Within DFT-r2SCAN, Ti4Al7Ge (P-1, no. 2) (near configuration) is found to have a minimum distance between the two germanium atoms of 2.827 Å.
K6Pt3Ge2C16N18 (P1, no. 1) (large pair separation) was studied in DFT-HSE06, where its minimum distance between the two germanium atoms equals 3.182 Å.
Mn6Co2Al7Ge (P4mm) (far pair) was studied in DFT-r2SCAN, where its minimum distance between the two germanium atoms equals 3.865 Å.
Ga11GeSe6S6 (P3) (far pair) was studied in r2SCAN+D3(BJ), where its minimum distance between the two germanium atoms equals 4.833 Å.
Cd2Al7GeAs8S2 (Cm, no. 8) (large pair separation) was studied in DFT-r2SCAN, where its minimum distance between the two germanium atoms equals 6.913 Å.
Within DFT-r2SCAN, W2Mo2Si6GeC9 (Cm, no. 8) (large pair separation) is found to have a minimum distance between the two germanium atoms of 5.996 Å.
Within DFT-r2SCAN, Sr6Cd4GeP7 (P1, no. 1) (middle one of the dopant pairs) is found to have a minimum distance between the two germanium atoms of 4.302 Å.
Ti9Ge2Te16 (C2/m, no. 12) (middle one of the dopant pairs) was studied in r2SCAN+rVV10, where its minimum distance between the two germanium atoms equals 5.599 Å.
Within DFT-r2SCAN, Al12GeP7As2Sb2 (P1, no. 1) (middle one of the dopant pairs) is found to have a minimum distance between the two germanium atoms of 5.581 Å.